Calculated properties

zero-bias junction of FE Hf$_{0.5}$Zr$_{0.5}$O$_{2}$(001) (Pca2_1) with O-terminated RuO$_{2}$(100) on both sides, 10 cation planes thick, ordered alloy, rutile RuO2 strained to fit the film, abrupt single-domain model, polarization counted from cubic fluorite by TASK on r2SCAN+rVV10 geometries (remark: the same calculation in HSE06 missed its lab check; sensitive to spin) => electron barrier height for polarization directed away from the interface 4.15 eV, electron injection barrier at the electrode to which the polarization points 2.37 eV, φ$_{Bp}$ at the interface where P points from the electrode into the film 1.16 eV, depth of the valence-band maximum below the electrode Fermi level (P toward the interface) 2.94 eV
zero-bias junction of FE Hf$_{0.5}$Zr$_{0.5}$O$_{2}$(001) (Pca2_1) with Ti-terminated TiN(111) on both sides, 8 cation planes (ordered alloy), rock-salt TiN under strain to fit the film, abrupt single-domain interfaces, polarization taken relative to cubic fluorite, Ta for the metal of the electrode's first plane at the top interface, polarized away from the top interface by PBEsol with a finer k-mesh on r2SCAN+rVV10 geometries (remark: the same calculation in HSE06 missed its lab check; the film became distorted at an interface) => electron barrier height for polarization directed away from the interface 0.82 eV, electron injection barrier at the electrode to which the polarization points 0.32 eV, φ$_{Bp}$ at the interface where P points from the electrode into the film 3.19 eV, depth of the valence-band maximum below the electrode Fermi level (P toward the interface) 3.69 eV
ferroelectric o-phase (Pca21) Hf$_{0.5}$Zr$_{0.5}$O$_{2}$ (001) layer between two grounded W (110) contacts, 8 cation planes thick, ordered alloy, bcc W strained to fit the film, abrupt single-domain model, polarization counted from cubic fluorite, with 1/2 O removed and 1/2 F added for each outermost cation at its top interface, polarized toward the top interface by LDA on r2SCAN+rVV10 geometries (remark: the same calculation in HSE06 missed its lab check) => electron injection barrier at the electrode to which the polarization points 1.55 eV
short-circuited MoSi$_{2}$(110)/wurtzite Al$_{0.86}$Sc$_{0.14}$N(0001)/MoSi$_{2}$(110) capacitor, 8 cation planes thick, ordered alloy with zigzag chains of the rarer cation, tetragonal MoSi2 strained to fit the film, abrupt single-domain model by r2SCAN+rVV10 (remark: the same calculation in HSE06 missed its lab check; the electrode is strained by up to 7.5%; an electrode reconstructed) => electron barrier height for polarization directed away from the interface 1.80 eV, electron injection barrier at the electrode to which the polarization points 2.06 eV, φ$_{Bp}$ at the interface where P points from the electrode into the film 2.19 eV, depth of the valence-band maximum below the electrode Fermi level (P toward the interface) 1.93 eV